[r2SCAN+U fit to orders] VO2(M1): magnon bandwidth W from a fit to the energies of magnetic configurations = 259 meV, Curie-Weiss temperature from energy mapping = 295 K, spin stiffness D (fit to magnetic orderings) = 278 meV Å²; vs measured: Curie-Weiss temperature -720 K